First-principles data

solid Ru(C5H4Me)(CO)2Cl, molecular crystal, space group P21/c, 4 formula units per primitive cell by rev-vdW-DF2 -> mean Ru-Cl bond length 2.413 Å, mean Ru-C bond length 2.148 Å, shortest intermolecular Cl-H contact 2.57 Å, shortest intermolecular O-H contact 2.36 Å, shortest intermolecular Cl-C contact 3.51 Å